trigonal RbNa₂Nb₃O₉ (space group P3c1) | hybrid DFT (HSE06) | calculated energy gap: 3.89 eV
monoclinic Pb₂SnF₆ (space group P2/c) | DFT (r2SCAN) | mean atomic volume: 17.0 Å3/atom
monoclinic ThTe₂I₂ (space group C2/m) | hybrid DFT (HSE06) | calculated energy gap: 1.43 eV
B2 IrAl | DFT (r2SCAN) | calculated energy gap: 0.00 eV
tetragonal Li₂AuIn₂ (space group I4₁/amd) | phonons alone in r2SCAN, at 300 K | electron MFP at 300 K from r²SCAN: 8.2 nm
Cs2SnH2Cl4 (space group C2/m) | DFT (r2SCAN) | formation energy from the elements: -1.34 eV/atom
rhombohedral K₂PbW₂O₈ (space group R3̄m) | r2SCAN+rVV10 | magnetization M: 0.00 μ_B/atom
monoclinic Tl₂Ag₂ThTe₄ (space group C2/m) | r2SCAN, of the electrons alone, at long wavelengths | birefringence magnitude: 0.169 | refractive index (RI): 3.295